Calculations on rock-salt sodium iodide with r2SCAN yield a lattice constant a of 6.450 Å, a density of 3.711 g/cm³ and a mean distance to the nearest neighbour of 3.225 Å. As measured, it has a = 6.473 Å (rocksalt, 298 K) and a density of 3.64 g/cm³ (initial density of shock-compression sample).

With PBEsol, we obtain for NbMo2CN2 (space group P-6m2) (-1% biaxial strain in the (11-20) plane) a calculated band gap of 0.00 eV.